Simulation summary

According to DFT (r2SCAN), neutral V_Sc in rhombohedral MgY₃Sc₃Se₈ [R3̄m, #166] (30-atom host supercell) has a mean outward shift of the defect site's first shell of neighbours of 0.016 Å and a largest shift of a host atom of 0.079 Å. At the DFT (r2SCAN) level, neutral V_H in rhombohedral CsRbHCl [R3m, #160] (28-atom host supercell) shows a mean outward shift of the defect site's first shell of neighbours of 0.129 Å and a largest shift of a host atom of 0.140 Å. According to DFT (r2SCAN), neutral Ga_Al in tetragonal PdGa₄Al [I4/mcm, #140] (24-atom host supercell) has a mean outward shift of the defect site's first shell of neighbours of 0.015 Å and a largest shift of a host atom of 0.016 Å. At the DFT (r2SCAN) level, a neutral In vacancy (site 2 of 2) in In2Al3BAs6 [Cm] (36-atom cell) shows a mean outward shift of the defect site's first shell of neighbours of -0.296 Å and a largest shift of a host atom of 0.448 Å. According to DFT-PBEsol, neutral V_Al (site 3 of 3) in orthorhombic InAlP₂ [Pmm2, #25] (24-atom host supercell) has a mean outward shift of the defect site's first shell of neighbours of -0.156 Å and a largest shift of a host atom of 0.198 Å. At the DFT (r2SCAN) level, neutral V_Hg in hexagonal MnHgSe₂ [P6₃/mmc, #194] (32-atom host supercell) shows a mean outward shift of the defect site's first shell of neighbours of 0.001 Å and a largest shift of a host atom of 0.022 Å. According to DFT-PBEsol, neutral S_Tl in monoclinic NaTlS₃ [Cm, #8] (30-atom host supercell) has a mean outward shift of the defect site's first shell of neighbours of -0.002 Å and a largest shift of a host atom of 1.122 Å. According to DFT (r2SCAN), neutral V_Ca in tetragonal Ca₂Pt₄Zn₃Sn [P4̄m2, #115] (30-atom host supercell) has a mean outward shift of the defect site's first shell of neighbours of 0.004 Å and a largest shift of a host atom of 0.127 Å. At the DFT (r2SCAN) level, neutral V_S (site 2 of 2) in tetragonal titanium disulphide [I4/m, #87] (36-atom host supercell) shows a mean outward shift of the defect site's first shell of neighbours of 0.329 Å and a largest shift of a host atom of 0.432 Å. According to DFT (r2SCAN), neutral V_Zr in monoclinic BaZrSiO₅ [C2/c, #15] (32-atom host supercell) has a mean outward shift of the defect site's first shell of neighbours of 0.035 Å and a largest shift of a host atom of 0.805 Å. According to DFT (r2SCAN), neutral P_Ga (site 3 of 7) in monoclinic Ga₇AlP₇As [Cm, #8] (32-atom host supercell) has a mean outward shift of the defect site's first shell of neighbours of -0.020 Å and a largest shift of a host atom of 0.123 Å. According to DFT (r2SCAN), neutral V_Cu (next to 4 Cu and 8 Ti) in orthorhombic Ti₃AgCu₄ [Pmm2, #25] (32-atom host supercell) has a mean outward shift of the defect site's first shell of neighbours of -0.025 Å and a largest shift of a host atom of 0.184 Å. According to DFT (r2SCAN), neutral V_O in cubic cupric chromite [Fd3̄m, #227] (28-atom host supercell) has a mean outward shift of the defect site's first shell of neighbours of 0.138 Å and a largest shift of a host atom of 0.362 Å. At the DFT (r2SCAN) level, a neutral Sr vacancy in SrB2MnO6 [R-3] (40-atom cell) shows a mean outward shift of the defect site's first shell of neighbours of 0.065 Å and a largest shift of a host atom of 0.069 Å. At the DFT (r2SCAN) level, neutral V_Rh in tetragonal RhAg₂In [P4/mmm, #123] (32-atom host supercell) shows a mean outward shift of the defect site's first shell of neighbours of 0.002 Å and a largest shift of a host atom of 0.072 Å. At the DFT (r2SCAN) level, neutral V_Sr (8-fold site) in tetragonal Sr₃LaPd₄ [P4/mmm, #123] (32-atom host supercell) shows a mean outward shift of the defect site's first shell of neighbours of 0.322 Å and a largest shift of a host atom of 1.431 Å. According to DFT (r2SCAN), neutral V_Zr (next to 4 N and 2 O) in monoclinic Zr₅N₅O₂ [C2/m, #12] (36-atom host supercell) has a mean outward shift of the defect site's first shell of neighbours of 0.131 Å and a largest shift of a host atom of 0.303 Å. At the DFT (r2SCAN) level, neutral V_N (site 2 of 4) in monoclinic In₃AlN₄ [Pc, #7] (32-atom host supercell) shows a mean outward shift of the defect site's first shell of neighbours of -0.018 Å and a largest shift of a host atom of 0.320 Å. At the DFT (r2SCAN) level, neutral As_Pd in monoclinic Sr₃Pd₂As₃ [P2₁/m, #11] (32-atom host supercell) shows a mean outward shift of the defect site's first shell of neighbours of 0.181 Å and a largest shift of a host atom of 0.228 Å. At the DFT (r2SCAN) level, neutral Sc_Ga (site 1 of 3) in orthorhombic Sc₄Ga₃Ge [Pmm2, #25] (32-atom host supercell) shows a mean outward shift of the defect site's first shell of neighbours of 0.135 Å and a largest shift of a host atom of 0.189 Å. At the DFT (r2SCAN) level, neutral V_Sc (site 1 of 2) in orthorhombic Sc₃TiN₄ [Cmmm, #65] (32-atom host supercell) shows a mean outward shift of the defect site's first shell of neighbours of 0.146 Å and a largest shift of a host atom of 0.147 Å. According to DFT (r2SCAN), a neutral B vacancy in Ga4BP5 [R3m] (40-atom cell) (remark: doubtful: the result may have an error that comes from the set-up or the analysis) has a mean outward shift of the defect site's first shell of neighbours of -0.451 Å. According to DFT (r2SCAN), neutral Ga_Li (site 2 of 2) in monoclinic Li₃AlGa₂O₆ [C2/m, #12] (36-atom host supercell) has a mean outward shift of the defect site's first shell of neighbours of 0.115 Å and a largest shift of a host atom of 0.127 Å. At the DFT (r2SCAN) level, neutral Cd_Hg (site 2 of 3) in monoclinic Cd₂Hg₃STe₄ [Cm, #8] (30-atom host supercell) shows a mean outward shift of the defect site's first shell of neighbours of -0.006 Å and a largest shift of a host atom of 0.011 Å.